First-principles data

CaIrGaMg (space group R3m) / hybrid DFT (HSE06) (remark: doubtful: it includes the strain energy of another functional's geometry) / formation energy: -0.4 eV per atom
In2AlP2As (space group I-4m2) / PBEsol+D3(BJ) (remark: doubtful: it includes the strain energy of another functional's geometry) / formation energy: -0.2 eV per atom
Mn2FeGe (space group F-43m) / r2SCAN+rVV10 / formation energy: 0.0 eV per atom
LiY2RuO6 (space group P2_1/c) / SOGGA (remark: not the ground state; doubtful: it includes the strain energy of another functional's geometry) / formation energy: -2.5 eV per atom